DFT results

Task: estimate the r2SCAN+rVV10 with HSE06 band edges result for Oᵢ in orthorhombic PbO.
Answer: charge-state transition level (2+/0) referenced to the VBM 0.65 eV, charge-state transition level (2+/0) under the CBM 2.31 eV, charge-state transition level (0/2−) referenced to the VBM 1.77 eV and charge-state transition level (0/2−) under the CBM 1.19 eV

Task: estimate the DD-RSH-CAM result for Li_Cd in Cd₈Te₇Se (space group F4̄3m, no. 216) (site 16e at 0.62 0.62 0.62) (remark: further charges may be stable).
Answer: charge-state transition level (+/−) referenced to the VBM 0.12 eV and charge-state transition level (+/−) under the CBM 1.66 eV

Q: What does DFT-HSE06 give for Sc vacancy in AgScP2Se6 (space group P-31c) (remark: further charges may be stable)?
A: The charge-state transition level (0/−) referenced to the VBM is 0.61 eV, the charge-state transition level (0/−) under the CBM is 1.78 eV, the charge-state transition level (−/2−) referenced to the VBM is 1.10 eV, the charge-state transition level (−/2−) under the CBM is 1.29 eV, the charge-state transition level (2−/3−) referenced to the VBM is 1.49 eV and the charge-state transition level (2−/3−) under the CBM is 0.89 eV.

Q: What does DFT-HSE06 give for v_W-N_Se in 2H-WSe₂ (remark: N_Se–v_W(0) is lower with its parts further apart; at or just beyond a band edge in HSE06)?
A: The charge-state transition level (+/0) referenced to the VBM is -0.07 eV and the charge-state transition level (+/0) under the CBM is 1.52 eV.

Task: estimate the DD-RSH-CAM result for Al_Hf in BaHfF₆ (space group Cmme, no. 67) (remark: further charges may be stable).
Answer: charge-state transition level (0/−) referenced to the VBM 4.84 eV and charge-state transition level (0/−) under the CBM 8.42 eV

Task: estimate the DFT-HSE06 result for Ag vacancy in Ag2O3 (space group Fdd2).
Answer: charge-state transition level (2+/+) referenced to the VBM 0.05 eV and charge-state transition level (2+/+) under the CBM 1.70 eV

Task: estimate the r2SCAN+rVV10 with HSE06 band edges result for Cl on O's site in Bi6WO12 (space group R-3) (site 18f at 0.04 0.17 0.88) (remark: further charges may be stable).
Answer: charge-state transition level (+/0) referenced to the VBM 2.90 eV and charge-state transition level (+/0) under the CBM 0.43 eV

Task: estimate the r2SCAN with HSE06 band edges result for As_Si in BeCdSi₂P₄ (space group I4̄, no. 82) (site 2d at 0 0.5 0.75).
Answer: charge-state transition level (+/0) referenced to the VBM 1.56 eV, charge-state transition level (+/0) under the CBM 0.50 eV, charge-state transition level (0/−) referenced to the VBM 1.86 eV and charge-state transition level (0/−) under the CBM 0.20 eV

Task: estimate the r2SCAN with HSE06 band edges result for C_P in BeCdGe₂P₄ (space group I4̄, no. 82).
Answer: charge-state transition level (0/−) referenced to the VBM 0.04 eV and charge-state transition level (0/−) under the CBM 1.68 eV

Q: What does DFT-HSE06 give for Ga_Ge in BaGeF₆ (space group R3̄m, no. 166) (remark: further charges may be stable)?
A: The charge-state transition level (0/−) referenced to the VBM is 1.11 eV and the charge-state transition level (0/−) under the CBM is 7.46 eV.

Task: estimate the r2SCAN with HSE06 band edges result for Al_Zn in ZnSe₂O₅ (space group Pbcn, no. 60).
Answer: charge-state transition level (+/0) referenced to the VBM 2.76 eV and charge-state transition level (+/0) under the CBM 1.65 eV

Q: What does r2SCAN+rVV10 with HSE06 band edges give for Cs_Er in CsErZnSe₃ (space group Cmcm, no. 63) (remark: further charges may be stable; 4f levels left out)?
A: The charge-state transition level (−/2−) referenced to the VBM is 1.24 eV and the charge-state transition level (−/2−) under the CBM is 1.81 eV.